crystal & method & remark & distance to the nearest Rh atom (at the easiest hop's saddle) [Å] & height above the clean surface's outermost atom (at the easiest hop's saddle) [Å] & Bader charge (at the easiest hop's saddle) [e] & magnitude of its Hirshfeld spin moment (at the easiest hop's saddle) [μB] \\
\hline
individual Ir atom on the (100) surface of Rh & r²SCAN+rVV10 & the program warned about an electronic state; functionals disagree on its spin & 2.33 & 1.82 & -0.14 & 1.45 \\